Q: What does HSE06 give for a tetragonal ZnAl(110) slab in P4/mmm, No. 123 (9.9 Å slab) (remark: doubtful)?
A: The E_vac − E_F is 4.47 eV.

Q: What does PBEsol give for orthorhombic CoNiIn6 in Pmn21, No. 31 (remark: doubtful: the average over energy may be far from the value at the Fermi level itself, and can even change the other way)?
A: The DOS within ~0.4 eV of E_F is 0.469 states/eV per atom.

Task: estimate the MACE-MPA-0 (machine-learned potential) result for tetragonal V8Au in I4/mmm, No. 139.
Answer: bulk modulus 168 GPa

Task: estimate the LDA result for a tetragonal Pt5Au4(110) slab in I4/mmm, No. 139 (12.0 Å slab).
Answer: DOS within ~0.2 eV of E_F 1.024 states/eV per atom

Q: What does r²SCAN give for an orthorhombic TaNb2(010) slab in Cmmm, No. 65 (6.9 Å slab)?
A: The DOS within ~0.2 eV of E_F is 1.311 states/eV per atom.

Task: estimate the PBEsol result for monoclinic Be2Zn3SSe4 in Cm, No. 8.
Answer: E_f -0.74 eV per atom

Q: What does LDA give for the (100) surface of Zr2PtGa2 in P4/mbm (16.2 Å film)?
A: The E_vac − E_F is 3.90 eV.

Task: estimate the PBEsol result for monoclinic In2PSb in Cm, No. 8.
Answer: Hill shear modulus 25.13 GPa, Hill Young's modulus E_H 65.04 GPa, Poisson's ratio (Hill) 0.294, hardness (Vickers, empirical estimate) 3.795 GPa, v_L (polycrystal) 4.012 km s⁻¹ and v_t (polycrystal) 2.167 km s⁻¹

Q: What does HSE06 give for a neutral missing zinc atom (next to 2 Ga and 1 Zn) in monoclinic Ba3Zn4Ga2 in C2/m, No. 12 (27-atom supercell)?
A: The DOS within ~0.4 eV of E_F is 0.696 states/eV per atom.

Q: What does HSE06 give for an iodine dopant on a tellurium site in monoclinic LaAgSeTe in P21/c, No. 14 (1/8 substitution)?
A: The calculated max. energy gap near E_F is 1.181 eV and the calculated electronic gap between occupied and empty levels is 0.000 eV.

Task: estimate the HSE12+SOC result for a neutral hydrogen interstitial defect in tetragonal Ca2Ir2GaSi in P4mm, No. 99 (24-atom supercell).
Answer: DOS within ~0.4 eV of E_F 0.249 states/eV per atom

Q: What does r2SCAN+D3(BJ)+SOC give for a gallium dopant on a tin site in Co2Si-type Pd2Sn (1/8 substitution) (remark: doubtful: it includes the strain energy of another functional's geometry)?
A: The substitutional energy is -0.30 eV.

Task: estimate the r²SCAN result for a film with its surfaces parallel to the (0001) planes of Au3Sb2 (~8 Å thick, outermost Au replaced by Pt).
Answer: calculated E_g 0.00 eV

Task: estimate the HSE12s result for hexagonal Sc4CuC2Sb in P-6m2, No. 187.
Answer: DOS within ~0.4 eV of E_F 0.447 states/eV per atom

Task: estimate the PET-OMat-S (machine-learned potential) result for a trigonal LaScPt2Ge2(10-10) slab in P-3m1, No. 164 (15.1 Å slab).
Answer: surface energy σ 1.48 J/m²

Q: What does r²SCAN give for a film with its surfaces parallel to the (101) planes of Sc5Pd4Al (slab thickness ca. 10 Å, Miller indices {510} in the underlying cubic lattice, Rh substitution at the outermost Pd positions)?
A: The E_vac − E_F is 3.64 eV.

Q: What does DSH give for a neutral K interstitial in KNa2SbCl6 in R3 (30-atom cell) (remark: doubtful)?
A: The calculated max. energy gap near E_F is 3.291 eV.

Task: estimate the SCAN+rVV10 result for a tetragonal FeCuAl(100) slab in P4/nmm, No. 129 (5.8 Å slab).
Answer: E_vac − E_F 4.01 eV

Q: What does MS-PBEl give for a neutral C interstitial in Sc3Ru2Au in P4/mmm (24-atom cell)?
A: The DOS within ~0.4 eV of E_F is 0.415 states/eV per atom.

Task: estimate the PBEsol result for an orthorhombic AgNO3(001) slab in P21212, No. 18 (20.4 Å slab).
Answer: surface energy σ 0.22 J/m²

Task: estimate the optB88-vdW result for a monoclinic Sr2LuBiO6(010) slab in P21/c, No. 14 (8.9 Å slab).
Answer: ionisation energy 5.58 eV

Task: estimate the r2SCAN+D3(BJ) result for a neutral missing oxygen atom (5-fold site) in tetragonal CsSr2Nb3O10 in P4/mmm, No. 123 (32-atom supercell) (remark: doubtful: the moment doesn't fit the electron count, so bands are partly filled on this k-mesh).
Answer: calculated max. energy gap near E_F 2.240 eV and calculated electronic gap between occupied and empty levels 0.000 eV

Task: estimate the OFR2 result for Sn3GeO8 in Cm.
Answer: calculated max. energy gap near E_F 2.106 eV and calculated electronic gap between occupied and empty levels 2.106 eV

Task: estimate the HISS result for orthorhombic BaZn5 in Cmcm, No. 63.
Answer: DOS within ~0.4 eV of E_F 0.332 states/eV per atom